{"formula": "TiF4 adsorbed on Al-terminated γ-TiAl(110)", "xc": "detailed balance with unit sticking on optB88-vdW//rev-vdW-DF2", "remark": "the same calculation in rev-vdW-DF2 missed its lab check on binding energies", "log₁₀ of the desorption rate coefficient in s⁻¹ at 200 °C": -9.9, "log₁₀ of the desorption rate coefficient in s⁻¹ at 300 °C": -5.1, "log₁₀ of the desorption rate coefficient in s⁻¹ at 400 °C": -1.8}
{"formula": "amorphous HfO2 on amorphous SiO2", "case": "Hf atom (bonded to 8 O at 2.07 to 2.54 Å; 1.5 Å into the amorphous HfO2 from the interface) in a stack", "xc": "r2SCAN ΔSCF on HSE06 geometries", "remark": "atoms' shifts narrowly missed their lab check; one small model of the interface; the frozen core made Hf's shifts 21% too large in test molecules", "Hf 4f binding energy shift relative to the average inside the amorphous HfO2 [eV]": 0.52}
{"formula": "gas-phase reaction Zn(C2H5)Br → Zn(C2H5) + Br", "xc": "a collision-limit estimate on PBE0-D3(BJ) with Lindemann falloff", "remark": "not checked against measurements", "log10 of the upper limit to the rate constant in s⁻¹ at 300 °C in 100 Pa of N2": -18.8}
{"formula": "amorphous In-Ga-Zn oxide (In:Ga:Zn = 2:2:1)", "case": "O atom (bonded to 1 In, 1 Ga and 1 Zn; to 2 In, 1 Ga and 1 Zn without the defect; 3.72 Å from the defect) at interstitial H (charge -1; as a hydroxyl; nearest metals Zn at 2.5 Å, Ga at 2.5 Å, In at 2.7 Å, Ga at 2.8 Å and Ga at 2.8 Å)", "xc": "HSE06 on r2SCAN geometries", "remark": "such values missed their lab check; a learned potential made the glass; metals trap two of the electrons, and in HSE06 such forms are almost never as stable as charge +1", "¹⁷O quadrupole coupling constant (C_Q) [MHz]": 5.41}
{"formula": "Cl occupying the oxygen site in a-InGaZnO4", "case": "on O site, pre-defect bond distances to Ga/In/In = 1.82/2.10/2.11 Å", "xc": "HISS", "remark": "a learned potential made the glass; not checked against measurements; one site in one model", "O-vacancy filling reaction energy vs. ½Cl2 (q_empty = 0, q_filled = +1, EF at CBM, favorable below zero) [eV]": -2.38, "O-vacancy filling reaction energy vs. ½Cl2 (q_empty = +2, q_filled = +1, EF at CBM, favorable below zero) [eV]": -3.40}
{"formula": "bare Mo(110) surface", "case": "reaction BCl3 → BCl2* + Cl* (dissociative adsorption), lateral cell area of 1.12 nm²", "xc": "r2SCAN+rVV10", "remark": "this method missed its lab check on barriers", "activation barrier relative to the adsorbed state [eV]": 0.07, "TS energy vs. separated reactants [eV]": -2.30, "reverse barrier height Eb,rev [eV]": 1.06}
{"formula": "pristine Cu(111)", "case": "ordered monolayer of the alcohol C18H38O (R-OH → RO* + ½ H2, R = octadecyl), 1-molecule cell, 3.64 molecules/nm²", "xc": "BEEF-vdW on rev-vdW-DF2 geometries", "remark": "not checked against measurements", "ΔE_rxn per molecule (vs uncoated surface + gas, negative if favourable) [eV]": -1.28, "WF of the uncoated surface [eV]": 4.99}
{"formula": "Ruddlesden-Popper Sr2TiO4 supercell (4 f.u.) in which Sn replaces 2 of the Ti atoms", "case": "lowest arrangement found, stress-free, space group P21/c, the ideal Ruddlesden-Popper cell's axes a ≤ b", "xc": "LDA", "remark": "not checked against measurements", "lattice parameter a [angstrom]": 3.931, "cell parameter along the b axis [angstrom]": 3.931, "unit-cell edge length c [angstrom]": 12.358, "volume per formula unit [Å^3]": 95.50, "⟨B–X–B⟩ angle (B = octahedral cation, X = bridging anion) [deg]": 174.6}